DFT results

We ran r²SCAN+SOC on Na replacing Mg in Mg₆MnO₈ (Fm-3m) (16.7% Na) and found that its net spin magnetization integrated over the cell is 2 μB, its maximum local spin moment is 2.288 μB and its largest single-atom μ_orb (magnitude) is 0.007 μB. When a (11-20) slab of MgInVCl₆ (P312) (6.3 Å film) is calculated with HSE06, the magnetization M is 0.2 Bohr magnetons per atom. When Pb replacing Ga (site 1 of 2) in In₃GaAs₄ (Cm) (1 in 6) is calculated with LDA (remark: doubtful: it includes the strain energy of another functional's geometry), the substitutional energy is 1.0 eV. We ran LDA on ZrCl₄ (P2/c) (remark: doubtful: it includes the strain energy of another functional's geometry) and found that its E_form is -2.0 eV per atom. As measured, it has a formation enthalpy of -233 kcal/mol (298 K). When K replacing La (next to 4 Ga and 8 Si) in La₂GaSi₃ (Fmmm) (12.5% K) is calculated with SG4, the DOS within ~0.4 eV of EF is 0.515 states/eV per atom. When Mn₄CoNi₁₅ (P4/mmm) is calculated with PBEsol, the DOS within ~0.4 eV of EF is 1.132 states/eV per atom, the spin polarization around the Fermi energy is -9.43 % and the maximum local spin moment is 3.153 μB. We ran HSE06 on a (100) slab of Sc₅GeTe₄ (I4/m) (13.7 Å film) and found that its workfunction is 3.1 eV. We ran r²SCAN on a (001)-oriented slab of TaNb₁₁ (about 15 Å thick, with Ti for the outermost Nb) and found that its computed electronic band gap is 0.0 eV. We ran HSE06 on a (100) slab of CaPdBi (Pnma) (14.8 Å film) and found that its workfunction is 4.0 eV. We ran LDA on ScRuSi (P-62m) and found that its E_form is -1.0 eV per atom. When Hf replacing vanadium in V₂MoSi (P4₂/mmc) (1 in 16) is calculated with SevenNet-l3i5 (machine-learned potential), the substitutional energy is 0.2 eV. When In₅AlP₂As₄ (P3m1) is calculated with PBEsol, the computed energy gap between occupied and unoccupied states is 0.082 eV. We ran MACE-MPA-0 (machine-learned potential) on NbWMo₄ (Cmm2) and found that its mean atomic volume is 16 Å^3/atom. We ran r²SCAN on ScPtZn (P-62m) and found that its bulk modulus B is 129 GPa. When the neutral Zr vacancy in ScZrRu₂ (Fm-3m) (32-atom cell) is calculated with PBEsol, the DOS within ~0.4 eV of EF is 0.700 states/eV per atom. When In4S2Se3Te (Pm) is calculated with r²SCAN+D3(BJ) (remark: doubtful: the gap is so narrow that the bands may be inverted), the electron effective mass is 0.31 m₀. We ran PET-OMat-S (machine-learned potential) on IrCo₈Ni₃ (P3m1) and found that its bulk modulus B is 168 GPa. When As replacing Sn in Ag₂ZnSnS₄ (I-42m) (1 in 4) is calculated with PBEsol, the substitutional energy is 1.6 eV. We ran r²SCAN on IrCo₄Ni₂ (R3m) and found that its a-axis lattice constant is 2.549 Å, its c is 42.70 Å, its mass density is 11.31 g/cm3, its average distance from each atom to its closest neighbor is 2.472 Å and its minimum distance between any two atoms is 2.446 Å. When Sc₃InO₆ (R-3) is calculated with HSE06, the computed widest DOS gap near the Fermi level EF is 6.057 eV and the computed energy gap between occupied and unoccupied states is 6.057 eV. We ran r²SCAN on Co₂NiPt₃Cu₈ (C2) and found that its magnetization M is 0.3 Bohr magnetons per atom. We ran r²SCAN on a (100) slab of MgLaPd₂Al (P4/nmm) (6.4 Å film) and found that its average distance from each atom to its closest neighbor is 2.657 Å, its geometric slab thickness excluding atomic radii is 4.537 Å and its minimum distance between any two atoms is 2.423 Å. We ran PET-OMAD-S (machine-learned potential) on a neutral S vacancy (site 2 of 3) in TiSn3S7Se (R3m) (24-atom cell, from the pure elements) (remark: doubtful) and found that its defect formation energy is 1.1 eV. When Y2PdGe (Amm2) is calculated with PBEsol, the polycrystalline transverse sound velocity is 2.382 km s⁻¹ and the ΘD (elastic) is 282.6 K.